Calculated properties

Task: estimate the HSE06-D3(BJ)//r²SCAN+rVV10 result for the reaction O-H* + RuO4 → O-RuO3(OH)* on hydroxylated monoclinic HfO<sub>2</sub>(-111) surface with 2.3 terminal and 2.3 bridging OH groups per nm² (1.31 nm² cell) (remark: r2SCAN+rVV10 missed its lab check on barriers; a lower path may exist; the reference surface relaxed to a lower form; the surface rearranged as it relaxed).
Answer: transition-state energy (relative to the separated reactants) 0.02 eV

Task: estimate the r²SCAN+rVV10 result for the reaction [C3H7O]* + HfCp(NMe2)3 → NMe2* + [C3H7O]Hf(C5H5)(NMe2)2 (HfCp(NMe2)3 = (cyclopentadienyl)tris(dimethylamido)hafnium) at a full inhibitor layer of isopropanol (bound by iPrOH → C3H7O* + ½ H2; 3.4 per nm²), less one molecule per cell, on clean copper (111) surface (1.48 nm² cell) (remark: not checked against measurements; a lower path may exist).
Answer: transition-state energy (relative to the separated reactants) 0.52 eV and activation barrier (from the adsorbed state) 1.62 eV